Computed values

ωB97X-D3(BJ) gives the reactant complex of the gas-phase protolysis Ta(CH3)3Cl2 + CH3CH2OH → Ta(CH3CH2O)(CH3)3Cl + HCl (singlet) a S − ΣS(free reactants) at 298 K, 1 bar of -165.2 J/(mol K) and a Hirshfeld charge of the first reactant fragment of -0.19 e.
ωB97X-D3(BJ) gives the reactant complex of the gas-phase silylation MoI4 + Si2H6 → Mo(SiH3)I3 + SiH3I (triplet) a S − ΣS(free reactants) at 298 K, 1 bar of -125.7 J/(mol K), a Hirshfeld charge of the first reactant fragment of 0.10 e and a N_α − N_β on the first reactant fragment of 1.99.
ωB97X-D3(BJ) predicts that the reactant adduct in the vapor-phase protolysis step Al(OH)2Cl + H2O → Al(OH)3 + HCl (singlet) has a S − ΣS(free reactants) at 298 K, 1 bar of -134.3 J/(mol K) and a Hirshfeld charge of the first reactant fragment of -0.28 e.
ωB97X-D3(BJ) predicts that an intermediate species in the vapor-phase ligand exchange of GaF3 with SnCl4 producing GaClF2 and SnCl3F (singlet, with both the old and the new bonds) has a S − ΣS(free reactants) at 298 K, 1 bar of -149.7 J/(mol K) and a Hirshfeld charge of the first reactant fragment of -0.15 e.